DFT results

compound & symmetry & case & method & result \\
\hline
Hf6NbSn2 & P31m & neutral Nb-on-Hf antisite (11-fold site), 27-atom cell, from the pure elements & r²SCAN & formation energy E$_f$ 0.78 eV \\
Cu$_4$ScY$_5$ & No. 123 & (110) surface plane, slab thickness = 9.7 Å & r²SCAN & mean nearest-neighbor separation 2.849 Å; vertical distance between the film's topmost and bottommost nuclei 7.535 Å; minimum interatomic distance 2.786 Å \\
Ni$_8$Zr$_3$HfMg$_4$ & No. 139 & - & PET-OMat-S (machine-learned potential) & B$_0$ 113 GPa \\
Zr8NO2 & - & (10-10) film, about 12 Å thick (on the ordered crystal's own axes) & TM & theoretical E$_{gap}$ 0.00 eV \\